Simulation summary

compound	system	method	remark	peak energy of the O K-edge absorption (5th of 5 peaks) [eV]
amorphous Ga-Zn oxide (Ga:Zn = 5:1)	O atom (neighbours Ga at 1.79 Å (which has 4 O), Zn at 1.94 Å (5 O), Ga at 1.97 Å (6 O)), defect-free, quenched sample 3, 1 eV broadening, energy scale calibrated to ZnO's measured peak	LAK with a full core hole on r2SCAN geometries	such values missed their lab check; a learned potential made the glass	547.0
amorphous indium gallium zinc oxide with an atomic ratio of In:Ga:Zn = 2:3:1	O atom (neighbours Ga at 1.84 Å (which has 4 O), In at 2.20 Å (6 O), In at 2.21 Å (5 O)), sample 6, generated by quenching, no defect introduced, smeared by 1 eV, energy axis anchored to the peak position measured for ZnO	LAK with a full core hole on r2SCAN geometries	such values missed their lab check; a learned potential made the glass	545.1